At the r²SCAN level, regular network Zn-O bond near the interface of a-InGaZnO4 with an a-HfO2 overlayer (0.4 Å into the amorphous HfO2 from interface 1, total charge 0, reaction: Zn-O + H2 → Zn-H + H-O) (remark: one path at one site in one model; not checked against measurements) shows an energy at the top of the minimum-energy path relative to the unreacted neutral site and isolated H2 of 2.22 eV.